Simulation summary

[scalar-relativistic r2SCAN] pair of neutral Ar and Re atoms in vacuum, most stable electronic state found within the spin-unrestricted approach: expectation value of S² at a separation of 0.7 Å = 0.75, expectation value of S² at a separation of 0.8 Å = 0.75, expectation value of S² at a separation of 0.9 Å = 3.75, expectation value of S² at a separation of 1 Å = 3.76, expectation value of S² at a separation of 1.1 Å = 0.76, expectation value of S² at a separation of 1.2 Å = 0.76
[scalar-relativistic r2SCAN] pair of neutral Se and Zr atoms in vacuum, most stable electronic state found within the spin-unrestricted approach: expectation value of S² at a separation of 1.3 Å = 6.01, expectation value of S² at a separation of 1.4 Å = 6.01, expectation value of S² at a separation of 1.5 Å = 2.01, expectation value of S² at a separation of 1.6 Å = 2.01, expectation value of S² at a separation of 1.8 Å = 2.01, expectation value of S² at a separation of 2 Å = 2.01
[scalar-relativistic r2SCAN] pair of neutral Br and Rh atoms in vacuum, most stable electronic state found within the spin-unrestricted approach: expectation value of S² at a separation of 0.9 Å = 0.00, expectation value of S² at a separation of 1 Å = 0.00, expectation value of S² at a separation of 1.1 Å = 2.01, expectation value of S² at a separation of 1.2 Å = 2.01, expectation value of S² at a separation of 1.3 Å = 2.01, expectation value of S² at a separation of 1.4 Å = 2.01
[scalar-relativistic r2SCAN] pair of neutral Al and K atoms in vacuum, most stable electronic state found within the spin-unrestricted approach: expectation value of S² at a separation of 0.4 Å = 2.01, expectation value of S² at a separation of 0.45 Å = 2.00, expectation value of S² at a separation of 0.5 Å = 1.00, expectation value of S² at a separation of 0.6 Å = 1.00, expectation value of S² at a separation of 0.7 Å = 1.00, expectation value of S² at a separation of 0.8 Å = 1.00